According to HSE06, HfTi2Fe3Rh3Ga3 in Imm2 has a mean atomic volume of 13.4 Å³/atom.
According to rVV10, a neutral selenium monovacancy (site 3 of 3) in PtNb2Se6 in C2/m (27-site supercell) has a DOS near E_F (about ±0.4 eV) of 0.342 states/eV per atom.
At the evGW0@r2SCAN level, a fluorine atom occupying a chlorine lattice site in NbCl2BrI in Immm (site fraction 1/12) shows a calculated largest gap near E_F of 2.468 eV and a calculated HOMO-LUMO gap of 2.468 eV.
According to RS-DDH, a neutral lithium monovacancy (site 1 of 2) in Cs2Li3GaO4 in Ibam (40-site supercell) has a total magnetization of the cell of 1 μB and a largest atomic spin magnetic moment of 0.207 μB.